Calculated properties

## TiMnFeSi [F-43m]
r²SCAN results
E$_{form}$: -0.4 eV atom⁻¹

## GdPdSi [Pmmn, no. 59]
r²SCAN results
mean atoms-in-molecules (AIM) charge on Gd: 1.58 e
mean atoms-in-molecules (AIM) charge on Pd: -1.07 e
mean atoms-in-molecules (AIM) charge on Si: -0.51 e

## C$_{4}$H$_{12}$CuN$_{2}$O$_{6}$ [C2/c, no. 15]
r²SCAN+rVV10 results
absolute value of eQV_zz/h at the copper nucleus: 63.7 MHz
highest nuclear quadrupole resonance frequency of copper: 31.9 MHz

## Ag$_{5}$Ca$_{2}$F$_{12}$ [P$\bar{1}$, no. 2]
r²SCAN results
Ag 4d orbital occupancy per atom: 9.6
barycentre of the filled part of the Ag 4d band referenced to the valence band edge E$_{v}$: -2.24 eV
F 2p orbital occupancy per atom: 5.7
barycentre of the filled part of the F 2p band referenced to the valence band edge E$_{v}$: -3.67 eV

## O$_{14}$P$_{5}$Tm [C2/c, no. 15]
r²SCAN results
Tm 5d orbital occupancy per atom: 1.1
barycentre of the filled part of the Tm 5d band referenced to the valence band edge E$_{v}$: -3.77 eV
P 3p orbital occupancy per atom: 1.1
barycentre of the filled part of the P 3p band referenced to the valence band edge E$_{v}$: -5.94 eV
O 2p orbital occupancy per atom: 4.9
barycentre of the filled part of the O 2p band referenced to the valence band edge E$_{v}$: -3.09 eV

## PdSiSr [P2$_{1}$/c, no. 14]
r²SCAN results
interband contribution to ε$_{2}$ at 0.5 eV: 29
interband contribution to ε$_{2}$ at 0.75 eV: 35
interband contribution to ε$_{2}$ at 1 eV: 30
interband contribution to ε$_{2}$ at 1.25 eV: 26
interband contribution to ε$_{2}$ at 1.5 eV: 21
interband contribution to ε$_{2}$ at 2 eV: 15

## O$_{5}$Pb$_{2}$Pu [C2/m, no. 12]
r²SCAN results
V/N: 17 A^3/atom

## ordered Hf$_{1.5}$Zr$_{0.5}$CSe [P3m1, no. 156]
r²SCAN results
interband contribution to ε$_{2}$ at 0.5 eV: 38
interband contribution to ε$_{2}$ at 0.75 eV: 31
interband contribution to ε$_{2}$ at 1 eV: 31
interband contribution to ε$_{2}$ at 1.25 eV: 28
interband contribution to ε$_{2}$ at 1.5 eV: 24
interband contribution to ε$_{2}$ at 2 eV: 12

## AuPt$_{3}$Sc$_{2}$Si$_{4}$ [P$\bar{4}$m2, no. 115]
r²SCAN results
average Bader volume per Sc atom: 11.8 Å³
average Bader volume per Pt atom: 25.4 Å³
average Bader volume per Au atom: 21.0 Å³
average Bader volume per Si atom: 11.4 Å³

## Ag$_{2}$Cs$_{3}$CuF$_{9}$ [C2/m, no. 12]
r²SCAN+U results
V/N: 17 A^3/atom

## Cs2RbMoBr6 [Fm-3m]
r²SCAN+U+rVV10 shifted to the HSE06 gap results
refractive index n (λ → ∞): 1.81
electronic contribution to the dielectric constant: 3.26
real part of the complex refractive index at 589 nm: 1.86
V$_{d}$: 22
photon energy at which the direct absorption coefficient reaches 1 μm⁻¹: 4.33 eV
theoretical absorption onset energy minus bandgap: 0.81 eV

## Fe$_{4}$SnV [F$\bar{4}$3m, no. 216]
r²SCAN results
average Bader volume per V atom: 12.1 Å³
average Bader volume per Fe atom: 12.9 Å³
average Bader volume per Sn atom: 19.8 Å³

## Cl$_{2}$CoH$_{6}$N$_{2}$ [C2/m, no. 12]
r²SCAN+U+rVV10 results
K$_{0}$: 27 GPa

## GaRhZr [P$\bar{6}$2m, no. 189]
r²SCAN results
interband contribution to ε$_{2}$ at 3 eV: 18
interband contribution to ε$_{2}$ at 5 eV: 12

## AuCs$_{6}$H$_{4}$ [Cmcm, no. 63]
r²SCAN+rVV10 results
E$_{form}$: -0.2 eV atom⁻¹

## Te$_{4}$Y$_{3}$ [C2/m, no. 12]
r²SCAN+rVV10 results
maximum ρλ over the transport axes: 39.9 ×10⁻¹⁶ Ω m²